When ZnAu2Al (space group P63/mmc) is calculated with PET-OMat-S (machine-learned potential), the volume is 18 Å^3/atom.

We ran r2SCAN on rhombohedral Ba-Mg-Ag compound BaMgAg₂ (space group R-3m, #166) and found that its density ρ is 5.469 g/cc, its average distance from each atom to its closest neighbor is 2.958 Å, its lattice parameter along the a axis is 4.828 Å, its unit-cell edge length c is 17.03 Å and its mean Ag-site bond distance (CN = 10) is 3.163 Å.

When cubic Hf-W-Pt compound Hf₂WPt (space group Fm-3m, #225) is calculated with HSEsol, the theoretical energy gap is 0.0 eV.

We ran HSE06 on tetragonal KAlGeO₄ (space group I-4, #82) and found that its volume is 16 Å^3/atom.

When Mg2SiO4 (forsterite) is measured, the refractive index is 1.67 (at 589 nm, single value for birefringent crystal). When orthorhombic magnesium orthosilicate (space group Cmc2₁, #36) is calculated with PBEsol, the lowest optical-branch frequency at the BZ center (negative for an imaginary mode) is 99.14 cm-1, the mean high-frequency relative permittivity is 3.324 and the polarization-averaged long-wavelength refractive index is 1.823.

When rhombohedral In₃Al₂P₂As₃ (space group R3m, #160) is calculated with MACE-MPA-0 (machine-learned potential), the C44 is 22.19 GPa, the Voigt-Reuss-Hill Poisson ratio ν_VRH is 0.324, the Vickers hardness (empirical model) is 4.042 GPa, the longitudinal acoustic velocity (polycrystalline average) is 4.819 km/s, the vt (polycrystal) is 2.461 km/s and the Debye temperature derived from elastic moduli is 278.0 K.

When tetragonal Pt-Cu-Al compound PtCuAl₂ (space group I-4m2, #119) is calculated with LDA (remark: doubtful: it includes the strain energy of another functional's geometry), the E_f is -0.6 eV atom⁻¹.

When tetragonal InGaAlBP₄ (space group I-4, #82) is calculated with PBE0, the theoretical energy gap is 2.4 eV.

We ran HSE06+BSE on Al4GaN5 (space group Immm) (-1.2% biaxial strain in the (001) plane) and found that its refractive index at λ = 589 nm from the Bethe–Salpeter equation is 2.326.

We ran BEEF-vdW on monoclinic zirconium titanium hafnium sulfide ZrTiHfS₆ (space group Cm, #8) and found that its theoretical energy gap is 0.7 eV.

We ran PET-MAD-S 1.6 (machine-learned potential) on PoAlGaSe4 (space group I-4) and found that its B0 is 22 GPa.

We ran r2SCAN on cubic copper(I) tetracyanoborate (space group P-43m, #215) ((001) in-plane biaxial strain of -0.8%) and found that its theoretical energy gap is 3.4 eV.

We ran PBEsol on tetragonal barium calcium nickel silicide BaCaNi₂Si₂ (space group P4mm, #99) and found that its D(E) averaged from about 0.4 eV below to about 0.4 eV above EF is 0.723 states/eV per atom.

We ran r2SCAN on trigonal GaBP₂ (space group P3m1, #156) ((0001) in-plane biaxial strain of +3%) and found that its lowest optical-branch frequency at the BZ center (negative for an imaginary mode) is 75.42 cm-1.

We ran PBEsol+SOC on orthorhombic V-Ag-Au compound V₂Ag₃Au₅ (space group Amm2, #38) and found that its net magnetic moment μ is 0.3 μ_B/atom.

When orthorhombic Tl₂H₂I₃Br (space group Fmm2, #42) is calculated with HSE06, the d_max from H to its first coordination shell is 1.901 Å.